Computed values

- K3AuO (space group Pm-3m): r²SCAN+rVV10 and r²SCAN electron polaron coupling constant α 2.18, polaronic binding energy of a conduction electron 58 meV, electron effective mass including polaronic renormalisation 0.58 m_e, Fröhlich polaron coupling constant for holes 6.07, mean longitudinal optical phonon energy 26 meV
- triclinic BiB$_4$O$_6$(OH)$_3$ (space group P$\bar{1}$), n-type carriers: HSE06+SOC (remark: The electrons are so heavy that they may hop rather than move in bands, which the calculation assumes) S (600 K, doping 1e+18 cm⁻³) -731 μV/K, S (600 K, doping 1e+19 cm⁻³) -533 μV/K, S (600 K, doping 1e+20 cm⁻³) -334 μV/K, S (600 K, doping 1e+21 cm⁻³) -135 μV/K